First-principles data

HISS run on O vacancy near the amorphous-Al2O3/bixbyite-In2O3(001) interface, mixed Al/In coordination (2 Al, 2 In), 0.1 Å inside a-Al2O3 from interface 1 (remark: one site in one model; shallow levels aren't counted; a nearby site is lower; a lower state of another sort isn't counted; includes a wider rearrangement of the stack; a lower structure may be missing) finished: net charge of the most stable defect state at EF − EV = 0 in bixbyite In2O3 = 2 e, lowest-energy charge state when the Fermi level lies at the conduction band edge of bixbyite In2O3 = 0.00 e